{"compound": "Ni3Bi2Te2", "space_group": "C2/m", "method": "WC", "remark": "doubtful: the average over energy may be far from the value at the Fermi level itself, and can even change the other way", "electronic DOS in a window of about ±0.2 eV centered on the Fermi energy [states/eV per atom]": 0.619}
{"compound": "AgC4CuN6", "space_group": "Amm2, orthorhombic", "system": "biaxially strained by +2% in the (001) plane, cell otherwise fixed", "method": "r2SCAN meta-GGA", "electron band mass [m₀]": 0.41}
{"compound": "BiO6Ru2", "space_group": "P-31m, trigonal", "system": "(0001) in-plane biaxial strain of +1%", "method": "OFR2", "E_strained − E_unstrained [meV/atom]": 1.681, "avg. in-plane stress (+ = tension) [GPa]": 2.133}
{"compound": "Ba6SnO8", "space_group": "Fm-3m", "method": "evGW@r²SCAN", "computed energy band gap [eV]": 3.01}
{"compound": "MnNiZn4Cd2", "space_group": "P4/mmm", "method": "r2SCAN meta-GGA", "total magnetic moment per atom [μ_B/atom]": 0.44}
{"compound": "TaTi3C2Ge2", "space_group": "Pmm2", "method": "PET-OMat-S (machine-learned potential)", "formation energy from the elements [eV atom⁻¹]": -0.34}
{"compound": "Mg3Al2S6", "space_group": "R3", "method": "DFT (PBEsol)", "remark": "without LO-TO splitting", "top zone-centre optical mode [cm-1]": 427}
{"compound": "Pt5Ge2Si3", "space_group": "P2/m", "system": "at 4.5 GPa", "method": "PET-OMat-S (machine-learned potential)", "V/N [Å³/atom]": 16.2}